Calculated properties

r²SCAN gives polar orthorhombic (Pca21) ZrO$_2$ with Mg on 3.12% of the cation sites and Mo on 3.12% of the cation sites (σ = 0, Zr$_{30}$MgMoO$_{64}$ SQS (one configuration), homogeneous P reversal through P4_2/nmc) (remark: the same calculation in r2SCAN+rVV10 missed its lab check; real films switch at far lower fields) an intrinsic coercive field from the path's steepest slope (forward) of 7.1 MV/cm and an intrinsic coercive field from the path's steepest slope (backward) of 6.7 MV/cm.
rev-vdW-DF2//r2SCAN+rVV10 predicts that the reaction In(CH3)3(g) → In(CH3)2* + CH3* (dissociative adsorption; the two halves go to the two atoms of one dimer) at whichever two nearby dimer atoms give the lowest path (bare Si and bare Si) on clean silicon (001) surface with the 2×1 reconstruction (computational cell spanning 2.36 nm^2) (remark: not checked against measurements) has an adsorption energy before reaction (negative if bound) of -0.91 eV.
rev-vdW-DF2 predicts that Nb in place of one Si atom in the top plane of the Si/Ti-terminated C54-TiSi2(131) surface (axes a < b < c) (remark: this method missed its lab check on pure metals) has a substitution energy (Nb taken from solid Nb, Si returned to solid Si) of 1.44 eV and a segregation energy (from the like site 4.6 Å deep, negative if this site is favored) of -0.01 eV.
G0W0@ωB97X-D3(BJ)//ωB97X-D3(BJ) predicts that gaseous SnCl3(OSiH3) (name: trichloro(siloxo)tin) (remark: not checked against measurements) has a binding energy of occupied level 2 (counted from the highest, with levels of like energy grouped) of 12.1 eV, a binding energy of occupied level 3 (counted from the highest, with levels of like energy grouped) of 12.4 eV, a binding energy of occupied level 4 (counted from the highest, with levels of like energy grouped) of 12.8 eV, a binding energy of occupied level 5 (counted from the highest, with levels of like energy grouped) of 13.7 eV, a binding energy of occupied level 6 (counted from the highest, with levels of like energy grouped) of 14.7 eV and a binding energy of occupied level 7 (counted from the highest, with levels of like energy grouped) of 15.0 eV.
RPBE on rescaled PBEsol geometries predicts that the (11 9 -1) free surface of iridium (Ir) [Fm-3m] (unreconstructed (110) vicinal) (remark: not checked against measurements) has a work function of 4.80 eV.
HSE06 (partly with r2SCAN force constants) + T-matrix and Boltzmann transport gives the Pb$_{\mathrm{In}}$ defect in IGZO (ZnInGaO$_4$) [R3m] (ordered cell, q = +1, no phonon-electron scattering, isotropic average) (remark: the same calculation in r2SCAN missed its lab check on dopants that give free carriers; the defect's scattering is probably a little low; the real, disordered material conducts heat much less well) a threshold defect concentration (lowering the lattice thermal conductivity at 300 K by 10%) of 7.6e+19 cm⁻³.
G0W0@ωB97X-D3(BJ)//ωB97X-D3(BJ) predicts that gaseous Zn(NEt2)2 (name: bis(diethylamido)zinc) (remark: not checked against measurements) has a binding energy of occupied level 2 (counted from the highest, with levels of like energy grouped) of 10.7 eV, a binding energy of occupied level 3 (counted from the highest, with levels of like energy grouped) of 11.4 eV, a binding energy of occupied level 4 (counted from the highest, with levels of like energy grouped) of 12.0 eV, a binding energy of occupied level 5 (counted from the highest, with levels of like energy grouped) of 12.2 eV, a binding energy of occupied level 6 (counted from the highest, with levels of like energy grouped) of 12.9 eV and a binding energy of occupied level 7 (counted from the highest, with levels of like energy grouped) of 13.1 eV.
collision-limit rate theory on ωB97M-V//ωB97X-D3(BJ) predicts that the gas-phase ligand exchange AlHF2 + AlH3 → AlH2F + AlH2F (remark: not checked against measurements; no saddle was found, and the real rate may be far lower; the pair may be trapped as a complex) has a log10 of an upper bound on the rate constant in cm³ molecule⁻¹ s⁻¹ (100 °C, high-pressure limit) of -9.4, a log10 of an upper bound on the rate constant in cm³ molecule⁻¹ s⁻¹ (200 °C, high-pressure limit) of -9.4, a log10 of an upper bound on the rate constant in cm³ molecule⁻¹ s⁻¹ (300 °C, high-pressure limit) of -9.3 and a log10 of an upper bound on the rate constant in cm³ molecule⁻¹ s⁻¹ (400 °C, high-pressure limit) of -9.3.
PBEsol predicts that tetragonal (P42/nmc) HfO2 with La on 6.25% of the cation sites and compensating vacancies on 1.56% of the O sites (clamped to the polar phase's (001) plane at 0% biaxial strain, in its own lowest orientation, one quasi-random Hf30La2O63 cell) (remark: the same calculation in r2SCAN+rVV10 missed its lab check; the tetragonal cell is distorted, and is tetragonal only on average) has a mean static permittivity (at fixed strain) of 27.6, a static permittivity normal to the film (at fixed strain, with its fourfold axis along the film's normal) of 25.7, a lowest principal static permittivity (at fixed strain) of 24.9, a middle principal static permittivity (at fixed strain) of 25.4 and a highest principal static permittivity (at fixed strain) of 32.5.
ωB97X-D3(BJ) gives the reactant complex of the gas-phase abstraction Si(CH3)3(N(CH3)2) + O → Si(CH2)(CH3)2(N(CH3)2) + OH (triplet multiplicity) an entropy at 298 K and 1 bar relative to the separated reactants of -115.6 J/(mol K), a N-O distance (additional bond between the two reactants) of 2.21 Å, a N-O Mayer bond order (additional bond between the two reactants) of 0.29, a total Hirshfeld charge on the first reactant's atoms of 0.15 e and a net spin population on the first reactant's atoms of 0.32.
RPBE//r2SCAN+rVV10 predicts that the reaction MoOCl4 → MoOCl3* + Cl* (dissociative adsorption) on adsorbate-free Al(111) (1.10 nm² simulation cell) (remark: r2SCAN+rVV10 missed its lab check on barriers; a lower path may exist; a structure isn't fully relaxed; the saddle may be that of another motion) has an activation barrier (from the adsorbed state) of 0.03 eV, a transition-state energy (relative to the separated reactants) of -1.67 eV and a reverse barrier of 0.25 eV.
r²SCAN gives the As$_{\mathrm{N}}$ defect in wurtzite aluminium nitride (spin state with total moment 1 μB for defect charge +3 and 2 μB for defect charge +2) (remark: the spin is unsure; one charge would lose its carrier to a band) a mass-weighted displacement ΔQ between the charge states (+3/+2) of 5.95 amu^½ Å and a largest displacement of an atom between the charge states (+3/+2) of 0.63 Å.
r2SCAN+rVV10 on rescaled rev-vdW-DF2 geometries predicts that oxygen outdiffusion at the tungsten (100) surface (1.2 × 10¹⁴ O atoms/cm², migration from the most favorable site 2.15–4.3 Å deep to the most favorable one no deeper than 2.15 Å) (remark: the same calculation in rev-vdW-DF2 missed its lab check) has an overall barrier (without zero-point energy) of 0.13 eV.
r2SCAN on r2SCAN+rVV10 geometries predicts that hafnium-doped 2H-WSe$_2$ (P63/mmc) at a doping level of 6.7×10²⁰ atoms/cm³ (4.17% W-site substitution) (layered bulk, neutral dopants in a periodic supercell, undoped r2SCAN+rVV10 lattice parameters, without SOC) (remark: not checked against measurements) has an energy of the conduction valley at 0.25 of the way from K to H relative to the band edge (undoped host) of 0.255 eV, a change on doping in the energy of the conduction valley at 0.25 of the way from K to H relative to the band edge of 0.012 eV, a depth of the valence valley at K below the valence band edge (undoped host) of 0.225 eV and a change on doping in the depth of the valence valley at K below the valence band edge of -0.058 eV.
harmonic transition-state theory on rev-vdW-DF2 predicts that COH* → CO* + H* on Si-terminated HfSi(210) (b < c < a) (remark: this method missed its lab check on barriers) has a log10 of the forward rate constant in s⁻¹ (200 °C) of 8.6, a log10 of the forward rate constant in s⁻¹ (300 °C) of 9.4, a log10 of the forward rate constant in s⁻¹ (400 °C) of 10.0 and a log10 of the backward rate constant in s⁻¹ (300 °C, per site at unit coverages) of 1.5.
DD-r2SCAN gives the S$_{\mathrm{Ge}}$-C$_{\mathrm{Ge}}$ complex in diamond-cubic germanium [Fd-3m] (ground-state structure at each charge state q) a lowest principal value of the elastic dipole (positive if it expands the crystal) (charge 0) of -14.2 eV, a middle principal value of the elastic dipole (positive if it expands the crystal) (charge 0) of -14.2 eV and a highest principal value of the elastic dipole (positive if it expands the crystal) (charge 0) of 5.0 eV.
r²SCAN gives the 11 O atoms (those within 4 Å of the defect) at an O vacancy (charge +2; the missing O was bonded to 3 In; nearest metals In at 2.1 Å, In at 2.2 Å, In at 2.4 Å, In at 2.8 Å and In at 3.3 Å) in amorphous form of In$_2$O$_3$ (remark: not checked against measurements; a learned potential made the glass; without the cell's charged background, about 0.2 eV higher per unit of positive charge) a mean initial-state O 1s binding-energy shift (relative to the same atoms without the defect) of 0.29 eV.
r²SCAN predicts that Li dissolved in hafnium metal (Hf) [P6$_3$/mmc] (remark: this method missed its lab check on differences between solutes) has an equilibrium activation energy of diffusion by vacancies, from its most stable site of 3.43 eV.
r²SCAN predicts that the S$_{\mathrm{O}}$-S$_{\mathrm{O}}$ complex in monoclinic hafnium(IV) oxide [P2$_1$/c] (ground-state structure at each charge state q) (remark: the supercell may bias an open shell's anisotropy; not checked against measurements) has a slope of the formation energy with tensile biaxial strain in the (001) plane (charge -1, Fermi level at the valence band top) of -531 meV/% and a slope of the formation energy with tensile strain under uniaxial stress along [100] (charge -1, Fermi level at the valence band top) of -110 meV/%.
r²SCAN gives an O atom (bonded to 4 In; 3.23 Å from the defect) at interstitial H (charge -1; as a hydroxyl; nearest metals In at 2.3 Å, In at 2.4 Å, In at 2.7 Å, In at 2.9 Å and In at 2.9 Å) in amorphous In-Ga oxide (In:Ga = 3:1) (remark: such values missed their lab check; a learned potential made the glass; metals trap two of the electrons, and in HSE06 such forms are almost never as stable as charge +1) a quadrupole coupling C_Q of ¹⁷O of -2.04 MHz and a field-gradient asymmetry η of 0.80.
r2SCAN on r2SCAN+rVV10 geometries predicts that one N2 molecule in amorphous TiO$_2$ network (at one cell's bottleneck, in a ring of 6 Ti and 6 O atoms, centred 1.52 Å from the nearest atom of the undisturbed glass, closest contact N to Ti 2.09 Å) (remark: not checked against measurements; a learned potential made the glass; bonds of the glass change; one of the path's saddles is unconfirmed, so the barrier may be too low; a lower path may be missing) has a barrier to permeation (highest point of the easiest path through the glass, relative to the free gas) of 4.34 eV and a barrier to diffusion (highest point of the easiest path through the glass, relative to the lowest site) of 2.72 eV.
PBEsol predicts that a single Ru adatom on two layers of pseudomorphic Cu on Pt(111) (remark: the same calculation in r2SCAN+rVV10 missed its lab check on metal adatoms; functionals disagree on its spin; the added element's arrangement is assumed; one such structure, met by chance) has an adsorption energy from the free atom, once it has entered or rearranged the surface of -5.480 eV.
rev-vdW-DF2 gives the step AlI* → Al* + I* on the Al/Rh-terminated RhAl(110) surface with a P precoverage of 7.9 nm⁻² (periodic surface cell of 1.01 square nanometres) (remark: the layer has a lower arrangement that the search missed; the surface itself rearranges; counts from the reactant's rearranged layer; the search may have missed a lower arrangement of the layer) a Al-I distance in the transition state (breaking bond) of 4.03 Å, a magnitude of the transition state's imaginary frequency (rigid slab) of 33 cm-1, a net Bader charge on the adsorbate in the transition state of 1.36 e and a zero-point correction to the forward barrier of -0.01 eV.
HSE06 gives La on Al's site next to Y on Al's site in α-Al2O3 [R-3c] (in its lowest form at each charge) (remark: not checked against measurements) a relaxation volume (charge 0) of 30.2 Å³, a slope of the formation energy with tensile biaxial strain in the (001) plane (charge 0) of -1034 meV/%, a slope of the formation energy with tensile strain under uniaxial stress along [100] (charge 0, minimum over orientations) of -380 meV/% and a slope of the formation energy with tensile strain under uniaxial stress along [100] (charge 0, maximum over orientations) of -346 meV/%.